First-principles data

[vdW-DF2] monoclinic GeSi2O6 in C2, substitutional Ga impurity at the Si site, substituted fraction x = 1/8 (remark: doubtful: it includes the strain energy of another functional's geometry): substitution energy = 5.20 eV
[DFT-r2SCAN] Cd2SSe in Pm, P substituting for Se (site 2 of 4), 1 in 8 (remark: doubtful: it includes the strain energy of another functional's geometry): substitution energy = 2.38 eV
[PBE+D3(BJ)] hexagonal TaMo3S6Te2 in P-6m2, substitutional Sb impurity at the Te site, substituted fraction x = 1/6: substitution energy = 0.62 eV
[MACE-MPA-0 (machine-learned potential)] rhombohedral Zn3Al2S6 in R3, substitutional Cl impurity at the S site (site 3 of 4), substituted fraction x = 1/18: substitution energy = 0.00 eV
[DFT-PBE] Cu3Au-type VPt3, substitutional Fe impurity at the vanadium site, substituted fraction x = 1/8: substitution energy = 0.84 eV
[DFT-r2SCAN] trigonal ordered W0.5Mo0.5Te2 in P-3m1, substitutional Sb impurity at the Te site (site 3 of 4), substituted fraction x = 1/24 (remark: doubtful: it includes the strain energy of another functional's geometry): substitution energy = 1.23 eV
[PET-OMat-S+D3(BJ) (machine-learned potential)] rhombohedral ordered In0.5GaAl0.5O3 in R3, substitutional Sn impurity at the In site, substituted fraction x = 1/4: substitution energy = 0.87 eV
[PET-OMat-S (machine-learned potential)] monoclinic GeSi2N4 in Cc, substitutional Al impurity at the Ge site, substituted fraction x = 1/4: substitution energy = -1.70 eV